Computed values

We ran RPBE//rev-vdW-DF2 on the CCCH$_{2}$CH$_{2}$CHCHCHCH$_{2}$ ring adsorbed on Al/Ir-terminated IrAl(110) (remark: the same calculation in rev-vdW-DF2 missed its lab check) and found that its ΔE$_{f}$ [CH$_{4}$(g)/H$_{2}$(g) reference] is 10.11 eV.
When V_O near the Al$_{2}$O$_{3}$/GaN(0001) interface (3.6 Å into amorphous Al$_{2}$O$_{3}$ from interface 1 (Ga face, (0001), of GaN), site bonded to 3 Al, E$_{F}$ at the GaN VBM, relative to O$_{2}$ molecules) is calculated with HISS (remark: one site in one model; not checked against measurements), the defect formation energy in charge state +1 is 3.50 eV and the defect formation energy in charge state 0 is 6.69 eV.
We ran r2SCAN+rVV10//rev-vdW-DF2 on the Mo$_{2}$N(001) slab (β phase, Mo/N termination) with CH$_{2}$N adsorbed (remark: the same calculation in rev-vdW-DF2 missed its lab check) and found that its energy of formation from CH$_{4}$(g), NH$_{3}$(g) and H$_{2}$(g) is 0.51 eV.
We ran r²SCAN on interstitial F in amorphous In-Ga-Zn oxide (In:Ga:Zn = 3:1:1) (at a site where it rests at charge -1 as a fluoride ion, with F bonded to In at 2.11 Å, In at 2.30 Å, Fermi level at the conduction band minimum, against ½F2) (remark: a learned potential made the glass; not checked against measurements; one site in one model) and found that its formation energy in charge state -1 is -2.55 eV.
We ran HSE06 (relaxed in HSE06) on interstitial O in amorphous In-Ga oxide (In:Ga = 1:2) (at a site where it rests at charge 0 as a peroxide ion, with O bonded to Ga at 1.82 Å, and O bonded to Ga at 1.81 Å, Ga at 2.22 Å, Fermi level at the conduction band minimum, against ½O2) (remark: a learned potential made the glass; not checked against measurements, and a related check on crystals missed; one site in one model; includes a lasting rearrangement of the glass) and found that its formation energy in charge state -2 is -1.82 eV.
When flake-C13 adsorbed on Ir(211) (flake-C13: three fused rings of six bare carbon atoms, around one that they share) is calculated with r2SCAN+rVV10//rev-vdW-DF2 (remark: the same calculation in rev-vdW-DF2 missed its lab check), the ΔE$_{f}$ [CH$_{4}$(g)/H$_{2}$(g) reference] is 22.41 eV.
When Cl interstitial in amorphous In-Ga-Zn-O (In:Ga:Zn = 2:1:1) (where at net charge -1 it sits as a chloride ion forming a 2.56 Å Cl–Ga bond plus 2.62 Å and 2.66 Å Cl–In bonds, electron chemical potential at the CBM, referred to (1/2)Cl$_{2}$) is calculated with HSE (remark: a learned potential made the glass; not checked against measurements; one site in one model; includes a lasting rearrangement of the glass), the formation energy in charge state -1 is 0.12 eV.
When the CH$_{2}$CH$_{2}$CHC/Ru(0001) adsorption system is calculated with rev-vdW-DF2 (remark: this method missed its lab check), the ΔE$_{f}$ [CH$_{4}$(g)/H$_{2}$(g) reference] is 2.72 eV.